Calculated properties

Crystal & Space group & System & Theory & Remark & Highest Γ-point phonon frequency [cm^-1] \\
\hline
NiSi2 & Fm-3m & +2.25% shear strain between [110] and [001] & GFN1-xTB (tight binding) & without LO-TO splitting & 199 \\
BaIn$_{2}$ & Imma & -0.75% biaxial strain in the (001) plane & r2SCAN & without LO-TO splitting & 140 \\